Computed values

At the r2SCAN+rVV10 level, a surface Ru atom (bonded to 9 Ru, and to Hf of the adsorbate; level with the adsorbate-free surface's top heavy atom) beside intact adsorbed HfCp2Cl2 on bare Ru(0001) (coverage 0.99 per nm²) (remark: at best metastable, as a reacted form is lower) shows a shortest bond length Ru-Ru of 2.57 Å, a longest bond length Ru-Ru of 2.73 Å and a bond length Ru-Hf (to the adsorbate) of 2.84 Å.